DFT results

compound	system	functional	remark	result
clean W(110) surface	reaction C5H15N2Si* → CH3* + C4H12N2Si* at a full inhibitor layer of tris(dimethylamino)(methyl)silane (bound by SiMe(NMe2)3 → SiC5H15N2* + C2H6N*; 1.3 per nm²), slab cell with a surface area of 1.48 nm²	transition-state theory on optB88-vdW//r²SCAN+rVV10	r2SCAN+rVV10 missed its lab check on layers' densities and losses; a higher saddle may lie on the way; faster ways of decomposing weren't searched; the product can fall back, so it assumes a further step that takes 1 s; the products may lie far above their lowest places; with estimated vibrations	log10 of the net rate per site in s⁻¹ at 150 °C, ignoring competing reactions -12.3; log10 of the net rate per site in s⁻¹ at 250 °C, ignoring competing reactions -10.0; log10 of the net rate per site in s⁻¹ at 350 °C, ignoring competing reactions -8.5; log10 of the net rate per site in s⁻¹ at 450 °C, ignoring competing reactions -7.4
amorphous HfO<sub>2</sub> with 6.7 OH per 100 Å² of surface	reaction O-H* + HfCl4 → O-HfCl3* + HCl at a full inhibitor layer of 1,2,4-triazole (bound by triazole + OH* → C2H2N3* + H2O; 4.2 per nm²), 1.19 nm² periodic slab, gas held at 10 Pa	transition-state theory on HSE06-D3(BJ)//r²SCAN+rVV10	not checked against measurements; from a constrained structure, not a true saddle; one patch of a glass that a learned potential made; with estimated vibrations	log10 of the net rate per site in s⁻¹ at 150 °C, ignoring competing reactions -20.3; log10 of the net rate per site in s⁻¹ at 250 °C, ignoring competing reactions -14.0; log10 of the net rate per site in s⁻¹ at 350 °C, ignoring competing reactions -11.5
amorphous SiO<sub>2</sub> with 4.1 OH per 100 Å² of surface	reaction AlH3(NMe3) → AlH3* + NMe3 (AlH3(NMe3) = trihydrido(trimethylamine)aluminium) at a full inhibitor layer of (dimethylamino)trimethylsilane (bound by SiMe3(NMe2) + H* → SiC3H9* + C2H7N; 2.8 per nm²), 1.45 nm² periodic slab, gas held at 10 Pa	transition-state theory on optB88-vdW//r²SCAN+rVV10	not checked against measurements; from a constrained structure, not a true saddle; one patch of a glass that a learned potential made; the products lie above the transition state; the slab has a lower form; with estimated vibrations	log10 of the net rate per site in s⁻¹ at 150 °C, ignoring competing reactions -2.1; log10 of the net rate per site in s⁻¹ at 250 °C, ignoring competing reactions -1.0; log10 of the net rate per site in s⁻¹ at 350 °C, ignoring competing reactions -0.2
clean TiN (100) facet	reaction InMe3 → InMe2* + Me* (InMe3 = trimethylindium) at a full inhibitor layer of aniline (bound by aniline → C6H6N* + ½ H2; 4.5 per nm²), 1.78 nm² periodic slab, gas held at 10 Pa	transition-state theory on rev-vdW-DF2//r²SCAN+rVV10	not checked against measurements; a higher saddle may lie on the way; no saddle was found; the product can fall back, so it assumes a further step that takes 1 s; the products lie above the transition state; with estimated vibrations	log10 of the net rate per site in s⁻¹ at 150 °C, ignoring competing reactions -37.9; log10 of the net rate per site in s⁻¹ at 250 °C, ignoring competing reactions -33.4; log10 of the net rate per site in s⁻¹ at 350 °C, ignoring competing reactions -30.3
bare Cu(111)	reaction [C4H10O3P]* + Ru(tmm)(CO)3 → [C4H10O3P]Ru(tmm)(CO)2* + CO (Ru(tmm)(CO)3 = tricarbonyl(trimethylenemethane)ruthenium) at a full inhibitor layer of butylphosphonic acid (bound by BuPO3H2 → PC4H10O3* + ½ H2; 5.4 per nm²), 1.48 nm² cell, gas at 10 Pa	transition-state theory on optB88-vdW//r²SCAN+rVV10	not checked against measurements; from a constrained structure, not a true saddle; the final products' energy is unknown; with estimated vibrations	log10 of the net rate per site in s⁻¹ at 150 °C, ignoring competing reactions -61.1; log10 of the net rate per site in s⁻¹ at 250 °C, ignoring competing reactions -49.7; log10 of the net rate per site in s⁻¹ at 350 °C, ignoring competing reactions -41.8
(2×1)-O/Mo(110) with 1/2 ML of O at 3-fold sites	reaction [C6H5N]H* + Ru(EtCp)2 → [C6H5N]Ru(EtCp)* + EtCpH (Ru(EtCp)2 = bis(ethylcyclopentadienyl)ruthenium) at a full inhibitor layer of aniline (bound by aniline → C6H6N* + ½ H2; 3.9 per nm²), 1.82 nm² periodic slab, gas held at 10 Pa	transition-state theory on rev-vdW-DF2//r²SCAN+rVV10	not checked against measurements; from a constrained structure, not a true saddle; the final products' energy is unknown; with estimated vibrations	log10 of the net rate per site in s⁻¹ at 150 °C, ignoring competing reactions -63.8; log10 of the net rate per site in s⁻¹ at 250 °C, ignoring competing reactions -51.8; log10 of the net rate per site in s⁻¹ at 350 °C, ignoring competing reactions -43.6
clean Ru(0001) surface	reaction [C8H17S]* + HfCl4 → Cl* + [C8H17S]HfCl3 at a full inhibitor layer of 1-octanethiol (bound by OctSH → C8H17S* + ½ H2; 5.7 per nm²), 1.57 nm² periodic slab, gas held at 10 Pa	transition-state theory on optB88-vdW//r²SCAN+rVV10	not checked against measurements; from a constrained structure, not a true saddle; the final products' energy is unknown; the top may be a constrained point on the way into the layer; with estimated vibrations	log10 of the net rate per site in s⁻¹ at 150 °C, ignoring competing reactions -34.1; log10 of the net rate per site in s⁻¹ at 250 °C, ignoring competing reactions -27.6; log10 of the net rate per site in s⁻¹ at 350 °C, ignoring competing reactions -23.2
amorphous Al<sub>2</sub>O<sub>3</sub> with 7.2 OH per 100 Å² of surface	reaction [C8H17O3P]H* + MoO2Cl2 → [C8H17O3P]MoO2Cl* + HCl at a full inhibitor layer of octylphosphonic acid (bound by OctPO3H2 → OctPO3H2*; 4.5 per nm²), less one molecule per cell,, 1.11 nm² periodic slab, gas held at 10 Pa	transition-state theory on HSE06-D3(BJ)//r²SCAN+rVV10	not checked against measurements; a chelated product may be lower; from a constrained structure, not a true saddle; one patch of a glass that a learned potential made; the products lie above the transition state; the reference layer relaxed to a lower form; the slab has a lower form; with estimated vibrations	log10 of the net rate per site in s⁻¹ at 250 °C, ignoring competing reactions 0.9; log10 of the net rate per site in s⁻¹ at 400 °C, ignoring competing reactions 1.0; log10 of the net rate per site in s⁻¹ at 550 °C, ignoring competing reactions 1.0